{"compound": "a-InZnO (In:Zn = 1:1)", "system": "O atom (bonded to 2 In and 2 Zn; 2.85 Å from the defect) at an O vacancy holding one H (charge +1; as H on metal; the missing O was bonded to 1 In and 3 Zn; nearest metals Zn at 2.0 Å, In at 2.2 Å, Zn at 2.3 Å, In at 3.0 Å and Zn at 3.1 Å)", "method": "r²SCAN", "remark": "such values missed their lab check; a learned potential made the glass; includes a lasting rearrangement of the glass", "nuclear quadrupole coupling constant C_Q of ¹⁷O [MHz]": -1.42, "EFG asymmetry parameter η": 0.55}
{"compound": "a-GaZnO (Ga:Zn = 1:2)", "system": "O atom (bonded to 1 Ga and 2 Zn at 1.81 to 1.92 Å), defect-free quenched configuration #7", "method": "r2SCAN with semicore states", "remark": "such values missed their lab check; a learned potential made the glass", "nuclear quadrupole coupling constant C_Q of ¹⁷O [MHz]": 4.38}
{"compound": "amorphous Ga2O3", "system": "O atom (bonded to 3 Ga; 3.06 Å from the defect) at an O vacancy (charge 0; the missing O was bonded to 3 Ga; nearest metals Ga at 1.4 Å, Ga at 1.7 Å, Ga at 2.3 Å, Ga at 3.3 Å and Ga at 3.4 Å)", "method": "LAK on r2SCAN geometries", "remark": "such values missed their lab check; a learned potential made the glass; includes a lasting rearrangement of the glass", "nuclear quadrupole coupling constant C_Q of ¹⁷O [MHz]": 4.62}
{"compound": "amorphous 2:1:3 indium-gallium-zinc oxide", "system": "O atom (bonded to 2 Ga and 1 Zn; 3.23 Å from the defect) at an O vacancy (charge +2; the missing O was bonded to 2 In and 2 Zn; nearest metals Zn at 2.1 Å, In at 2.3 Å, In at 2.3 Å, Zn at 2.4 Å and Zn at 3.5 Å)", "method": "HSE06 on r2SCAN geometries", "remark": "such values missed their lab check; a learned potential made the glass; the sign means little, as η is near 1", "nuclear quadrupole coupling constant C_Q of ¹⁷O [MHz]": -4.50}
{"compound": "amorphous 3:2:1 indium-gallium-zinc oxide", "system": "O atom (bonded to 1 In and 2 Ga at 1.84 to 2.24 Å), defect-free quenched configuration #6", "method": "LAK on r2SCAN geometries", "remark": "such values missed their lab check; a learned potential made the glass", "nuclear quadrupole coupling constant C_Q of ¹⁷O [MHz]": 4.64}
{"compound": "amorphous 2:1:2 indium-gallium-zinc oxide", "system": "O atom (bonded to 3 In and 1 Ga; to 4 In without the defect; 3.46 Å from the defect) at an O vacancy holding two H (charge 0; as two H on metals; the missing O was bonded to 1 In, 1 Ga and 1 Zn; nearest metals Ga at 1.7 Å, Zn at 2.1 Å, In at 2.2 Å, Zn at 3.4 Å and Ga at 3.5 Å)", "method": "HSE06 on r2SCAN geometries", "remark": "such values missed their lab check; a learned potential made the glass", "nuclear quadrupole coupling constant C_Q of ¹⁷O [MHz]": 3.21}
{"compound": "amorphous Ga-Zn oxide (Ga:Zn = 2:1)", "system": "O atom (bonded to 2 Ga and 1 Zn; 3.11 Å from the defect) at an O vacancy holding one H (charge -1; as H on metal; the missing O was bonded to 2 Ga and 1 Zn; nearest metals Zn at 1.8 Å, Ga at 1.8 Å, Ga at 2.4 Å, Ga at 3.0 Å and Ga at 3.2 Å)", "method": "LAK on r2SCAN geometries", "remark": "such values missed their lab check; a learned potential made the glass; it may ionize in a larger cell; metals trap two of the electrons", "nuclear quadrupole coupling constant C_Q of ¹⁷O [MHz]": -4.12}
{"compound": "a-GaZnO (Ga:Zn = 1:5)", "system": "O atom (bonded to 1 Ga and 2 Zn; 3.14 Å from the defect) at an O vacancy (charge +2; the missing O was bonded to 1 Ga and 3 Zn; nearest metals Zn at 2.0 Å, Zn at 2.4 Å, Zn at 2.6 Å, Ga at 2.6 Å and Zn at 3.0 Å)", "method": "r²SCAN", "remark": "such values missed their lab check; a learned potential made the glass", "nuclear quadrupole coupling constant C_Q of ¹⁷O [MHz]": -2.66, "EFG asymmetry parameter η": 0.80}